Simulation summary

When tetragonal Ba3Sn2Te7 (No. 139) (at 2 GPa) is calculated with revPBE+D3(BJ), the calculated E_gap is 0.00 eV. When cubic yttrium monotelluride (No. 216) is calculated with revPBE, the calculated E_gap is 0.00 eV. Measurements on YTe (Fm-3m) find a band gap of 0 eV (a metal, no gap).